DFT results

Compound & Symmetry & Case & Theory & E_strained − E_unstrained [meV per atom] & Average in-plane stress (tensile positive) [GPa] \\
\hline
Sc3AlN4 & Cmmm, orthorhombic & (001)-plane biaxial strain: -1.5% & PBEsol & 7.650 & -7.856 \\
c-Zr3N4 & I-43d, cubic & (001)-plane biaxial strain: +2% & PET-OMat-S (machine-learned potential) & 9.051 & 5.914 \\